When Hf2Cl4IBr3 (space group P1) is calculated with GAM, the one-third of the trace of the high-frequency dielectric tensor is 3.379 and the long-wavelength index of refraction (isotropic average) is 1.838. When Al6Si5 (space group R-3c) is calculated with DFT (PBEsol) (remark: doubtful), the one-third of the trace of the high-frequency dielectric tensor is 33.38 and the long-wavelength index of refraction (isotropic average) is 5.777. When Ga2Al3P3Sb2 (space group Imm2) is calculated with DFT (PBEsol) (remark: doubtful), the one-third of the trace of the high-frequency dielectric tensor is 11.40, the average lattice thermal conductivity at 300 K is 19.25 W m-1 K-1, the isotopically pure lattice thermal conductivity κ_pure at 300 K, averaged over x, y and z is 19.54 W m-1 K-1 and the long-wavelength index of refraction (isotropic average) is 3.377. We ran DFT (r2SCAN) on Cd2HfO4 (space group Cmmm) and found that its one-third of the trace of the high-frequency dielectric tensor is 4.657 and its long-wavelength index of refraction (isotropic average) is 2.158. When In3AuO6 (space group P-1) is calculated with SOGGA11, the one-third of the trace of the high-frequency dielectric tensor is 5.643 and the long-wavelength index of refraction (isotropic average) is 2.376. When OsP4 (space group C2221) is calculated with DFT (PBEsol) (remark: doubtful), the one-third of the trace of the high-frequency dielectric tensor is 18.07 and the long-wavelength index of refraction (isotropic average) is 4.251. When SrNiSeO6 (space group P312) is calculated with DFT-LDA (remark: doubtful), the one-third of the trace of the high-frequency dielectric tensor is 5.808 and the long-wavelength index of refraction (isotropic average) is 2.410. When Ca4Mg2Sb3As (space group Cm) is calculated with DFT (PBEsol) (remark: doubtful), the one-third of the trace of the high-frequency dielectric tensor is 10.53 and the long-wavelength index of refraction (isotropic average) is 3.245. When K2SiF2Cl4 (space group C2/m) is calculated with DFT (r2SCAN), the one-third of the trace of the high-frequency dielectric tensor is 2.374 and the long-wavelength index of refraction (isotropic average) is 1.541. When BaSr2SiO5 (space group Fmmm) is calculated with r2SCAN+D3(BJ), the one-third of the trace of the high-frequency dielectric tensor is 3.383 and the long-wavelength index of refraction (isotropic average) is 1.839. We ran DFT (PBEsol) on MgAg2SiS4 (space group Pmn21) and found that its one-third of the trace of the high-frequency dielectric tensor is 6.063 and its long-wavelength index of refraction (isotropic average) is 2.462. We ran DFT (r2SCAN) on Rb2Zn2OSe2 (space group C2/m) and found that its one-third of the trace of the high-frequency dielectric tensor is 4.359 and its long-wavelength index of refraction (isotropic average) is 2.088. When Zn2GeSe4 (space group I-42m) is calculated with DFT (PBEsol), the one-third of the trace of the high-frequency dielectric tensor is 8.050 and the long-wavelength index of refraction (isotropic average) is 2.837. We ran DFT-LDA on CsBrCl2 (space group R-3m) and found that its one-third of the trace of the high-frequency dielectric tensor is 3.371, its long-wavelength index of refraction (isotropic average) is 1.836 and its birefringence (ne − no) is 0.564. We ran DFT (r2SCAN) on Sn3Pb5O12 (space group P1) (+1% biaxial strain parallel to (001)) (remark: doubtful) and found that its one-third of the trace of the high-frequency dielectric tensor is 6.304 and its long-wavelength index of refraction (isotropic average) is 2.511. When Ba2OsO6 (space group P-3m1) is calculated with r2SCAN+D3(BJ)-ATM, the one-third of the trace of the high-frequency dielectric tensor is 5.427 and the long-wavelength index of refraction (isotropic average) is 2.330. We ran r2SCAN+D3(BJ) on PtBr2ClI (space group C2/m) (remark: doubtful) and found that its one-third of the trace of the high-frequency dielectric tensor is 9.807 and its long-wavelength index of refraction (isotropic average) is 3.132. We ran DFT (PBEsol) on RbCsAg2Au2P2 (space group C2) (remark: doubtful) and found that its one-third of the trace of the high-frequency dielectric tensor is 9.949 and its long-wavelength index of refraction (isotropic average) is 3.154. We ran DFT (r2SCAN) on RbKTe5 (space group Cm) (remark: doubtful) and found that its one-third of the trace of the high-frequency dielectric tensor is 11.64 and its long-wavelength index of refraction (isotropic average) is 3.412. When KH2N (space group P21/m) is calculated with r2SCAN+D4, the one-third of the trace of the high-frequency dielectric tensor is 2.558 and the long-wavelength index of refraction (isotropic average) is 1.599. When AuGaS2 (space group R-3m) is calculated with AK13, the one-third of the trace of the high-frequency dielectric tensor is 7.016 and the long-wavelength index of refraction (isotropic average) is 2.649. When BaWSe4 (space group I41/amd) is calculated with DFT (r2SCAN) (remark: doubtful), the one-third of the trace of the high-frequency dielectric tensor is 5.015 and the long-wavelength index of refraction (isotropic average) is 2.239. We ran r2SCAN+D4 on MgCdS2 (space group Pmmn) and found that its one-third of the trace of the high-frequency dielectric tensor is 6.162 and its long-wavelength index of refraction (isotropic average) is 2.482. We ran SG4 on NaRhS2 (space group P-3m1) (remark: doubtful) and found that its one-third of the trace of the high-frequency dielectric tensor is 11.38 and its long-wavelength index of refraction (isotropic average) is 3.373.